crystal, symmetry, system, method, remark, net magnetization [μB per atom]
VNbO4, C2/m, "(110) surface, 11.0 Å film", DFT-HSE06, -, 0.33
Fe₃Ga₂, R3̄m, "(101̄1) surface, 8.3 Å thin film", DFT-r2SCAN, -, 1.47
CoNiSi, Pnma, "(001) surface, 3.5 Å thin film", PBEsol+SOC, -, 0.28
FeRhPdZn, F4̄3m, -, DFT (LDA), -, 0.98
AgNiO2, -, "(001) film, about 7 Å thick (on the ordered crystal's own axes), with Cu for the outermost Ag", DFT-HSE06, -, 0.25
CrAsTe, P2₁3, "(001) surface, 12.5 Å thin film", DFT-PBEsol, -, 1.00
MnWIr₆, P6̄m2, -, DFT-PBEsol, not the ground state, 0.28
Cs₄RhO₄, C2/m, "(010) surface, 13.2 Å thin film", mBEEF, -, 0.33